First-principles data

According to HSE06 at r2SCAN's lattice, the C$_{\mathrm{i}}$–H$_{\mathrm{i}}$ complex in cubic diamond (C) (charge +1, Cs symmetry, local vibrational mode: the 3rd highest of 6 found about its light atoms, a bend or wag of H across its bond to C) has a harmonic wavenumber of 1838 cm-1.
According to r2SCAN ΔSCF on r2SCAN+rVV10 geometries, an O atom (in HO2; bonded to H and O, and to Hf of the surface) of reacted H2O2 (split into HO2 (on Hf) and H (on O)) on bare, unpassivated ($\bar{1}$11) surface of the monoclinic polymorph of HfO$_{2}$ (coverage 0.76 per nm²) (remark: its lab check passed, but had no case like this; other products may be lower; less sure, as electrons probably drifted into a level that the hole pulls down) has a core-level O 1s binding energy (from the vacuum level of the adsorbate-free surface, calibrated to one measured line) of 538.77 eV, a core-level O 1s binding-energy shift (relative to the substrate's own line) of 3.28 eV and a final-state (screening) part of the O 1s shift (relative to the substrate's own line) of 0.78 eV.